Computed values

Crystal  Symmetry  System  Method  Net spin moment of the cell [μB]  Largest spin moment on one atom [μB]
scheelite-type O$_4$VY  I4$_1$/a, no. 88  iron on the vanadium site, 1 in 4  r2SCAN meta-GGA  2.998  2.301